Calculated properties

* the aqueous equilibrium [Ca(C2H5O7P2)(H2O)6]⁻ ⇌ [Ca(C2H4O7P2)(H2O)5]²⁻ + H2O + H⁺, ligand, in any protonation state: 1-hydroxyethane-1,1-diphosphonate: r2SCAN-D4/SMD//B3LYP-D4 with 12 explicit outer waters (remark: the same calculation in ωB97M-V/SMD missed its lab check; the method's mean absolute error on like measurements is 2.6 log units) acid dissociation exponent at 25 °C 8.5
* aqueous-phase conversion of [Mg(C$_2$H$_3$O$_2$)(H$_2$O)$_5$]⁺ to [Mg(C$_2$H$_3$O$_2$)(OH)(H$_2$O)$_4$] with release of H⁺, ligand, in any protonation state: acetate: ωB97M-V/C-PCM//B3LYP-D4 with no outer waters and a literature proton hydration energy (remark: the same calculation in ωB97M-V/SMD missed its lab check) acid dissociation exponent at 25 °C 13.4
* dissociation of [Cu(C$_{10}$H$_{13}$N$_2$O$_8$)]⁻ into [Cu(C$_{10}$H$_{12}$N$_2$O$_8$)]²⁻ and H⁺ in water, ligand, in any protonation state: ethylenediaminetetraacetate: PBE0-D3(BJ)/SMD//B3LYP-D4 with no outer waters and a literature proton hydration energy (remark: the same calculation in ωB97M-V/SMD missed its lab check; the method's mean absolute error on like measurements is 4.1 log units) acid dissociation exponent at 25 °C 5.2
* reaction [Hg(C$_3$H$_3$O$_4$)(OH)(H$_2$O)$_2$](aq) ⇌ [Hg(C$_3$H$_2$O$_4$)(OH)(H$_2$O)$_2$]⁻(aq) + H⁺(aq), ligand, in any protonation state: malonate: r2SCAN-D4/SMD//B3LYP-D4 with 12 explicit outer waters (remark: the same calculation in ωB97M-V/SMD missed its lab check; the method's mean absolute error on like measurements is 2.6 log units; a structure keeps a stray imaginary mode) acid dissociation exponent at 25 °C 3.2
* reaction [Au(HSO$_4$)(H$_2$O)](aq) ⇌ [Au(SO$_4$)(H$_2$O)]⁻(aq) + H⁺(aq), ligand, in any protonation state: sulfate: DLPNO-CCSD(T)/CBS//B3LYP-D4 plus ωB97M-V/SMD solvation with no outer waters and a literature proton hydration energy (remark: the same calculation in ωB97M-V/SMD missed its lab check; the method's mean absolute error on like measurements is 4.4 log units) acid dissociation exponent at 25 °C -2.0
* H⁺ release from aqueous [Fe(C$_4$H$_5$O$_6$)(H$_2$O)$_4$]⁺ with elimination of H$_2$O to form dissolved [Fe(C$_4$H$_4$O$_6$)(H$_2$O)$_3$], ligand, in any protonation state: L-tartrate: ωB97M-V/C-PCM//B3LYP-D4 with no outer waters and a literature proton hydration energy (remark: the same calculation in ωB97M-V/SMD missed its lab check) acid dissociation exponent at 25 °C -1.6
* aqueous equilibrium [As(C2H4NO2)(OH)5]⁻ ⇌ [AsO3(C2H4NO2)]²⁻ + 2 H2O + H⁺, ligand, in any protonation state: glycinate: r2SCAN-D4/SMD//B3LYP-D4 with no outer waters and a literature proton hydration energy (remark: the same calculation in ωB97M-V/SMD missed its lab check; the method's mean absolute error on like measurements is 4.0 log units) acid dissociation exponent at 25 °C 10.6
* the aqueous equilibrium [Au(NH2OH)(H2O)]⁺ ⇌ [Au(NH2OH)(OH)] + H⁺, ligand, in any protonation state: hydroxylamine: DLPNO-CCSD(T)/CBS//B3LYP-D4 plus ωB97M-V/SMD solvation with no outer waters and a literature proton hydration energy (remark: the same calculation in ωB97M-V/SMD missed its lab check; the method's mean absolute error on like measurements is 4.4 log units) acid dissociation exponent at 25 °C 2.7
* the aqueous equilibrium [TeO(H3SiO4)(OH)4]⁻ ⇌ [TeO2(H3SiO4)(OH)3]²⁻ + H⁺, ligand, in any protonation state: silicate: r2SCAN-D4/SMD//B3LYP-D4 with 12 explicit outer waters (remark: the same calculation in ωB97M-V/SMD missed its lab check; the method's mean absolute error on like measurements is 2.6 log units) acid dissociation exponent at 25 °C 4.0
* the aqueous equilibrium [As(C4H4O6)(OH)] ⇌ [As(C4H3O6)(OH)]⁻ + H⁺, ligand, in any protonation state: L-tartrate: PBE0-D3(BJ)/SMD//B3LYP-D4 with no outer waters and a literature proton hydration energy (remark: the same calculation in ωB97M-V/SMD missed its lab check; the method's mean absolute error on like measurements is 4.1 log units) acid dissociation exponent at 25 °C 3.3
* acid ionization of [GaF$_3$(H$_2$O)$_3$] to [GaF$_3$(OH)(H$_2$O)]⁻ and H⁺ with loss of H$_2$O in aqueous solution: ωB97M-V/C-PCM//B3LYP-D4 with no outer waters and a literature proton hydration energy (remark: the same calculation in ωB97M-V/SMD missed its lab check) acid dissociation exponent at 25 °C 1.2
* aqueous-phase conversion of [Pt(C$_5$H$_7$O$_2$)(H$_2$O)$_2$]⁺ to [Pt(C$_5$H$_7$O$_2$)(OH)(H$_2$O)] with release of H⁺, ligand, in any protonation state: acetylacetonate: ωB97M-V/SMD//B3LYP-D4 with no outer waters and a literature proton hydration energy (remark: this method missed its lab check; the method's mean absolute error on like measurements is 4.1 log units; a structure keeps a stray imaginary mode) acid dissociation exponent at 25 °C 2.7, standard free energy of reaction (ΔG°_r, 25 °C) 15.2 kJ/mol
* H⁺ release from aqueous [Sn(C$_2$H$_4$O$_2$)(OH)(H$_2$O)$_2$]⁺ with elimination of H$_2$O to form dissolved [Sn(C$_2$H$_3$O$_2$)(OH)(H$_2$O)], ligand, in any protonation state: acetate: DLPNO-CCSD(T)/CBS//B3LYP-D4 plus ωB97M-V/SMD solvation with no outer waters and a literature proton hydration energy (remark: the same calculation in ωB97M-V/SMD missed its lab check; the method's mean absolute error on like measurements is 4.4 log units) acid dissociation exponent at 25 °C -0.6
* H⁺ release from aqueous [Cd(C$_4$H$_5$O$_6$)(H$_2$O)$_6$]⁺ with elimination of H$_2$O to form dissolved [Cd(C$_4$H$_4$O$_6$)(H$_2$O)$_5$], ligand, in any protonation state: L-tartrate: ωB97M-V/C-PCM//B3LYP-D4 with no outer waters and a literature proton hydration energy (remark: the same calculation in ωB97M-V/SMD missed its lab check) acid dissociation exponent at 25 °C 0.8
* the aqueous equilibrium [MoOF(OH)3(H2O)]⁻ ⇌ [MoOF(OH)4]²⁻ + H⁺: PBE0-D3(BJ)/SMD//B3LYP-D4 with no outer waters and a literature proton hydration energy (remark: the same calculation in ωB97M-V/SMD missed its lab check; the method's mean absolute error on like measurements is 4.1 log units) acid dissociation exponent at 25 °C 17.7
* H⁺ release from aqueous [Sn(NO$_3$)(H$_2$O)$_3$]⁺ with elimination of H$_2$O to form dissolved [Sn(NO$_3$)(OH)(H$_2$O)], ligand, in any protonation state: nitrate: ωB97M-V/C-PCM//B3LYP-D4 with no outer waters and a literature proton hydration energy (remark: the same calculation in ωB97M-V/SMD missed its lab check) acid dissociation exponent at 25 °C -4.5
* [Au(C$_3$H$_3$O$_4$)(H$_2$O)$_3$]2+ = [Au(C$_3$H$_3$O$_4$)(OH)(H$_2$O)$_2$]+ + H+ (aqueous), ligand, in any protonation state: malonate: PBE0-D3(BJ)/SMD//B3LYP-D4 with 12 explicit outer waters (remark: the same calculation in ωB97M-V/SMD missed its lab check; the method's mean absolute error on like measurements is 2.2 log units; a species may have a lower form) acid dissociation exponent at 25 °C -4.0
* dissociation of [Au(C$_2$O$_4$)(H$_2$O)]⁻ into [Au(C$_2$O$_4$)(OH)]²⁻ and H⁺ in water, ligand, in any protonation state: oxalate: DLPNO-CCSD(T)/CBS//B3LYP-D4 plus ωB97M-V/SMD solvation with no outer waters and a literature proton hydration energy (remark: the same calculation in ωB97M-V/SMD missed its lab check; the method's mean absolute error on like measurements is 4.4 log units) acid dissociation exponent at 25 °C 6.2
* the aqueous equilibrium [Mn(SO4)(H2O)5] ⇌ [Mn(SO4)(OH)(H2O)4]⁻ + H⁺, ligand, in any protonation state: sulfate: ωB97M-V/C-PCM//B3LYP-D4 with no outer waters and a literature proton hydration energy (remark: the same calculation in ωB97M-V/SMD missed its lab check) acid dissociation exponent at 25 °C 11.9
* solution-phase equilibrium [Zr(C$_2$O$_4$)(H$_2$O)$_6$]²⁺ ⇌ [Zr(C$_2$O$_4$)(OH)(H$_2$O)$_4$]⁺ + H⁺ + H$_2$O (solvent: water), ligand, in any protonation state: oxalate: r2SCAN-D4/SMD//B3LYP-D4 with no outer waters and a literature proton hydration energy (remark: the same calculation in ωB97M-V/SMD missed its lab check; the method's mean absolute error on like measurements is 4.0 log units) acid dissociation exponent at 25 °C -4.5
* aqueous-phase conversion of [Pt(C$_2$H$_3$O$_2$)(H$_2$O)$_3$]⁺ to [Pt(C$_2$H$_3$O$_2$)(OH)(H$_2$O)$_2$] with release of H⁺, ligand, in any protonation state: acetate: r2SCAN-D4/SMD//B3LYP-D4 with 12 explicit outer waters (remark: the same calculation in ωB97M-V/SMD missed its lab check; the method's mean absolute error on like measurements is 2.6 log units) acid dissociation exponent at 25 °C -0.3
* reaction [TaF$_2$(OH)$_3$(H$_2$O)](aq) ⇌ [TaOF$_2$(OH)$_2$(H$_2$O)]⁻(aq) + H⁺(aq): ωB97M-V/SMD//B3LYP-D4 with no outer waters and a literature proton hydration energy (remark: this method missed its lab check; the method's mean absolute error on like measurements is 4.1 log units) acid dissociation exponent at 25 °C 1.9, standard free energy of reaction (ΔG°_r, 25 °C) 10.8 kJ/mol
* the aqueous equilibrium [Mg(C3H2O4)(H2O)4] ⇌ [Mg(C3H2O4)(OH)(H2O)3]⁻ + H⁺, ligand, in any protonation state: malonate: r2SCAN-D4/SMD//B3LYP-D4 with 12 explicit outer waters (remark: the same calculation in ωB97M-V/SMD missed its lab check; the method's mean absolute error on like measurements is 2.6 log units) acid dissociation exponent at 25 °C 7.5
* aqueous-phase conversion of [Mn(H$_3$SiO$_4$)(H$_2$O)$_5$]⁺ to [Mn(H$_3$SiO$_4$)(OH)(H$_2$O)$_4$] with release of H⁺, ligand, in any protonation state: silicate: PBE0-D3(BJ)/SMD//B3LYP-D4 with 12 explicit outer waters (remark: the same calculation in ωB97M-V/SMD missed its lab check; the method's mean absolute error on like measurements is 2.2 log units) acid dissociation exponent at 25 °C 8.1